When the Cs2 F6 Pd1 (110) surface (Fm-3m, No. 225) (6.3 Å film) is calculated with PET-OMat-S (machine-learned potential), the surface energy γ is 0.1 J m⁻².
We ran PBE on the In1 N6 Sc5 (100) surface (C2/m, No. 12) (4.8 Å film) and found that its surface energy γ is 2.9 J m⁻².